DFT results

- Ga₅As₄Sb [Imm2]: r2SCAN+D3(BJ) CBM effective mass 0.05 m0
- Cs₂CaMgF₆ [Fm3̄m]: r2SCAN+D3(BJ) CBM effective mass 0.44 m0